Simulation summary

anatase TiO2(001) hydroxylated to 4.7 terminal OH groups/nm², surface Ti atom (bonded to 6 O; 1.4 Å below the adsorbate-free surface's top heavy atom) beside intact adsorbed HfI4, at a coverage of 0.78/nm² by HSE06 ΔSCF on r²SCAN+rVV10 geometries (remark: its lab check passed, but had no case like this; the real surface's full reconstruction is left out; less sure, as electrons probably drifted into a level that the hole pulls down; less sure for a transition metal in a compound) → ΔBE(Ti 2p3/2) vs. the substrate peak -0.63 eV
near-interface V_O, SiO2 on the polar faces of Al0.25Ga0.75N, 5.6 Å on the a-SiO2 side of interface 1, Al0.25Ga0.75N(0001) metal face, site bonded to 2 Si atoms by HSE06 (remark: one site in one model; not converged with the cell's size; this method missed its lab check; includes rebonding) → total mass-weighted displacement, +1/0 20.1 amu^½ Å
monoclinic hafnium(IV) oxide (space group P21/c, No. 14), (F_O–Ba_Hf) defect complex, ground-state configuration in each charge state by DD-r²SCAN (remark: not checked against measurements) → relaxation volume at charge -1, Fermi level at the top of the valence band 18.0 Å3, V_rel (q = -1, EF = CBM) 16.8 Å3, dE_f/dε_∥ ((001) biaxial strain, tension positive, charge state -1, EF = E_VBM) -376 meV/%, rate of change of formation energy with axial tensile strain, stress applied along [100] only, charge -1, electron chemical potential at the valence band maximum -160 meV/%
GaMe3 adsorbed on β-Si3N4(10-10) with 4.5 NH2 and 4.5 NH per nm², molecular adsorption, coverage 0.76 nm⁻² by r²SCAN+rVV10 → minimum Ga-N distance between adsorbate Ga and surface N 2.12 Å, largest change in Ga–C bond distance upon adsorption 0.047 Å
the reaction cyclo[CH2CH2CH2CH2CH2]* → cyclo[CH2CH2CH2CH2CH]* + H* on Al-terminated Ni2Al3(10-11) by r²SCAN+rVV10//rev-vdW-DF2 (remark: not checked against measurements) → reaction energy for separately adsorbed reactants and products -0.54 eV
bare InP(110), Cl atom (in Cl3Ti; bonded to Ti; one of 3 alike) of the adsorbed product of the step TiCl4 → TiCl3* + Cl*, coverage 0.68 per nm² by r²SCAN on r²SCAN+rVV10 geometries (remark: the product may have lower forms) → atoms-in-molecules (AIM) charge on Cl in the ground state -0.58 e, Bader charge on Cl in the core-hole state, including the charge of the hole 0.04 e, gain in QTAIM electron population of the adsorbate due to the core hole (exaggerates the charge transfer) 0.35, max–min spread in initial-state Cl 2p3/2 chemical shifts among like atoms 0.33 eV
MoP (molybdenum monophosphide) (space group P-6m2, No. 187), interstitial iron diffusion by RPBE on r²SCAN geometries → Fe magnetic moment in the lowest-energy configuration 0.42 μB
(112) symmetric tilt grain boundary about the [1-10] axis in θ-CuAl2, with Sn replacing Al, solute coverage 1.21 atoms/nm² by r²SCAN (remark: not checked against measurements; may include another fault beside the boundary; a lower structure may exist) → ΔE_seg, most stable site, referenced to the like site in bulk CuAl2 (negative for binding) -0.29 eV
gaseous SnH2Et, name: ethyldihydridotin by binary-encounter-Bethe (BEB) theory on G0W0 levels//ωB97X-D3(BJ) (remark: not checked against measurements) → 8 eV total electron ionisation (EI) cross-section 0.00295 Å², 10 eV total electron ionisation (EI) cross-section 0.369 Å², 12 eV total electron ionisation (EI) cross-section 1.05 Å², 15 eV total electron ionisation (EI) cross-section 2.60 Å², 20 eV total electron ionisation (EI) cross-section 5.46 Å², 30 eV total electron ionisation (EI) cross-section 9.09 Å²
the reaction Rh(MeCp)(chd)(g) + 15/2 H2(g) → Rh(s) + C6H6(g) + 6 CH4(g), chd: 1,3-cyclohexadiene by rev-vdW-DF2 (remark: this method missed its lab check, putting depositions too far uphill) → electronic energy change of the reaction, ΔE -6.72 eV, reaction free energy at 200 °C with each gas at 1 bar -5.24 eV, reaction free energy at 300 °C with each gas at 1 bar -5.15 eV, reaction free energy at 400 °C with each gas at 1 bar -5.03 eV
Mo(CH3)F5* dissociation into MoF5* and CH3* on Mo(111) by harmonic transition-state theory on RPBE//rev-vdW-DF2 (remark: a lower path, on which other bonds change too, may exist; only an estimate, as no saddle converged) → log10 of the forward rate constant in s⁻¹ at 200 °C 1.6, log10 of the forward rate constant in s⁻¹ at 300 °C 3.6, log10 of the forward rate constant in s⁻¹ at 400 °C 4.9, log10 of the reverse reaction rate per site in s⁻¹ at unit coverages and 300 °C -5.7
oxygen vacancy (V_O) in the vicinity of the HfSiO4/Si(001) interface, 1.2 Å into amorphous HfSiO4 from interface 2, the lower Si(001) face against HfSiO4, site bonded to 1 Hf + 1 Si by HSE06 (remark: one site in one model) → net magnetic moment (spin only) in charge state +2 0.00 μB, shortest distance between neighbouring atoms across the vacancy, Si-Hf, charge state +2 4.67 Å